DFT results

Q: What does r2SCAN+U shifted to the HSE06 gap give for FeCmTeO6 (space group P-31c)?
A: The threshold energy for direct absorption of 1 per micrometer is 3.88 eV, the calculated E_onset − Eg is 0.30 eV, the threshold energy for direct absorption of 10 per micrometer is 4.13 eV, the direct optical absorption coefficient α at λ = 589 nm is 0.00 per μm and the ideal solar cell efficiency η (thickness L = 0.5 μm, direct absorption) is 0.2 %.

Task: estimate the r2SCAN+rVV10 shifted to the HSE06 gap result for C4H8Cl2NpO3 (space group C2/c).
Answer: threshold energy for direct absorption of 1 per micrometer 3.41 eV, calculated E_onset − Eg 0.37 eV, threshold energy for direct absorption of 10 per micrometer 3.55 eV, direct optical absorption coefficient α at λ = 589 nm 0.00 per μm and ideal solar cell efficiency η (thickness L = 0.5 μm, direct absorption) 1.5 %

Q: What does r2SCAN shifted to the HSE06 gap give for K3Bi2(PO4)3 (space group C2/c)?
A: The threshold energy for direct absorption of 1 per micrometer is 5.39 eV, the calculated E_onset − Eg is 0.05 eV, the threshold energy for direct absorption of 10 per micrometer is 5.78 eV, the direct optical absorption coefficient α at λ = 589 nm is 0.00 per μm and the ideal solar cell efficiency η (thickness L = 0.5 μm, direct absorption) is 0.0 %.

Q: What does r2SCAN+rVV10 shifted to the HSE06 gap give for SrSn2O3 (space group Pcca)?
A: The threshold energy for direct absorption of 1 per micrometer is 3.19 eV, the calculated E_onset − Eg is 0.44 eV, the threshold energy for direct absorption of 10 per micrometer is 3.65 eV, the direct optical absorption coefficient α at λ = 589 nm is 0.00 per μm and the ideal solar cell efficiency η (thickness L = 0.5 μm, direct absorption) is 2.5 %.

Task: estimate the r2SCAN+rVV10 shifted to the HSE06 gap result for RbTl2HCl4 (space group Fmm2).
Answer: threshold energy for direct absorption of 1 per micrometer 3.65 eV, calculated E_onset − Eg 0.13 eV, threshold energy for direct absorption of 10 per micrometer 4.49 eV, direct optical absorption coefficient α at λ = 589 nm 0.00 per μm and ideal solar cell efficiency η (thickness L = 0.5 μm, direct absorption) 0.7 %

Task: estimate the r2SCAN+rVV10 shifted to the HSE06 gap result for LiCaBiCl6 (space group P-31c).
Answer: threshold energy for direct absorption of 1 per micrometer 5.06 eV, calculated E_onset − Eg 0.00 eV, threshold energy for direct absorption of 10 per micrometer 5.14 eV, direct optical absorption coefficient α at λ = 589 nm 0.00 per μm and ideal solar cell efficiency η (thickness L = 0.5 μm, direct absorption) 0.0 %

Task: estimate the r2SCAN shifted to the HSE06 gap result for Pb4MgTiNb2O12 (space group Pmm2).
Answer: threshold energy for direct absorption of 1 per micrometer 4.08 eV, calculated E_onset − Eg 0.42 eV, threshold energy for direct absorption of 10 per micrometer 4.51 eV, direct optical absorption coefficient α at λ = 589 nm 0.00 per μm and ideal solar cell efficiency η (thickness L = 0.5 μm, direct absorption) 0.1 %

Task: estimate the r2SCAN shifted to the HSE06 gap result for Pr2Cu2O5 (space group Pbam) (remark: 4f levels left out).
Answer: threshold energy for direct absorption of 1 per micrometer 3.34 eV, calculated E_onset − Eg 0.17 eV, threshold energy for direct absorption of 10 per micrometer 3.48 eV, direct optical absorption coefficient α at λ = 589 nm 0.00 per μm and ideal solar cell efficiency η (thickness L = 0.5 μm, direct absorption) 1.9 %